{"compound": "orthorhombic FeNi5", "space_group": "#65", "system": "(0 1 0) surface, 10.4 Å thin film", "method": "LDA", "net magnetic moment μ [μB/atom]": 1.00}
{"compound": "monoclinic Ca2FeN2", "space_group": "#12", "system": "(0 0 1) surface, 16.9 Å thin film", "method": "r2SCAN", "remark": "not the ground state", "net magnetic moment μ [μB/atom]": 0.40}
{"compound": "FeAu4", "system": "(101) film, about 8 Å thick ({551} on the underlying cubic axes), with Ag for the outermost Au", "method": "LDA", "net magnetic moment μ [μB/atom]": 0.60}
{"compound": "rhombohedral AgCrTe2", "space_group": "#166", "system": "(11-20) surface, 5.9 Å thin film", "method": "r²SCAN+rVV10", "net magnetic moment μ [μB/atom]": 0.75}
{"compound": "tetragonal Ir4Co", "space_group": "#87", "system": "(1 1 0) surface, 8.4 Å thin film", "method": "HSE12s", "net magnetic moment μ [μB/atom]": 0.56}
{"compound": "cubic BaSrUNiO6", "space_group": "#216", "method": "LDA+U", "net magnetic moment μ [μB/atom]": 0.20}
{"compound": "Sn2NiF6", "space_group": "P-3", "system": "(10-10) surface, 20.3 Å film", "method": "r²SCAN+rVV10", "net magnetic moment μ [μB/atom]": 0.22}
{"compound": "tetragonal CoCuSn4", "space_group": "#123", "system": "(1 0 1) surface, 3.6 Å thin film", "method": "HSE12s", "net magnetic moment μ [μB/atom]": 0.35}
{"compound": "TiHg", "system": "(101) surface slab, t ≈ 14 Å, outermost Hg atoms replaced with Pd", "method": "PBEsol", "remark": "doubtful", "net magnetic moment μ [μB/atom]": 0.14}
{"compound": "tetragonal Mn3Ni2", "space_group": "#123", "system": "(1 0 1) surface, 10.8 Å thin film", "method": "AM05", "net magnetic moment μ [μB/atom]": 2.51}
{"compound": "tetragonal Sc2CoIn", "space_group": "#123", "system": "(1 1 0) surface, 8.9 Å thin film", "method": "PBEsol", "net magnetic moment μ [μB/atom]": 0.01}
{"compound": "Hf2Fe2Ir4Co3NiGa4", "space_group": "Fmm2", "method": "BEEF-vdW", "net magnetic moment μ [μB/atom]": 0.45}